Calculated properties

free pair of neutral chlorine and tantalum atoms, lowest electronic state found, head-on collision, by centre-of-mass energy; scalar-relativistic MP2 (remark: not checked against measurements; lacks spin-orbit coupling, which matters here; less sure, as one determinant describes the pair poorly); minimum internuclear distance at a collision energy of 1 eV 1.705 angstrom; minimum internuclear distance at a collision energy of 3 eV 1.646 angstrom